Computed values

Q: What does DFT (r2SCAN) give for the (001) surface plane of Au3In2Bi2 [C2/m] (slab thickness = 11.5 Å)?
A: The work function Φ is 3.93 eV.

Q: What does OFR2 give for a neutral Si vacancy (site 2 of 3) in Sr2Pt3AuSi4 [P-4m2] (40-atom cell, from the pure elements) (remark: doubtful: it includes the strain energy of another functional's geometry)?
A: The formation energy is 1.44 eV.

Q: What does hybrid DFT (HSE06) give for the (001) surface of Au2Cu3Al2 [C2/m] (6.3 Å film)?
A: The density of states N(E) averaged over approximately E_F ± 0.2 eV is 0.360 states/eV per atom.

Task: estimate the DFT-PBEsol result for a neutral Nb vacancy (site 3 of 3) in Nb2TiC3 [C2/m] (36-site supercell).
Answer: density of states N(E) averaged over approximately E_F ± 0.4 eV 0.296 states/eV per atom